According to MACE-MPA-0 (machine-learned potential), Rb2SeCl4IBr (#107) has a volume of 34.9 Å³/atom. At the PBE0@PBE level, HfZrGe2O8 (I-4) shows a computed energy band gap of 6.85 eV.